Within r²SCAN, a (100)-oriented Ga3 Sr2 surface in Fdd2, orthorhombic (7.8 Å thin film) is found to have a near-Fermi-level density of states (DOS, window half-width ≈ 0.2 eV) of 0.578 states/eV per atom.
A Sb dopant on a Se site (Sb_Se) (site 4 of 7) in Al3 Ga5 Se7 Te1 in P3m1, trigonal (14.3% Sb doping) was studied in HSE06+D3(BJ), where its calculated E_gap (HOMO-LUMO) equals 0.000 eV.
Al7 Ir1 Pd8 in P1, triclinic (pair in the far arrangement) was studied in r2SCAN+SOC (remark: doubtful: it includes the strain energy of another functional's geometry), where its pairwise interaction energy ΔE_int (positive = repulsive) equals -0.272 eV.
Within GGA-PBEsol, a neutral missing Si atom (V_Si) (site 4 of 4) in Ge3 Si4 in R-3m, rhombohedral (Si-rich environment, 42 atoms per supercell) (remark: doubtful) is found to have a defect formation enthalpy ΔHf of 2.52 eV.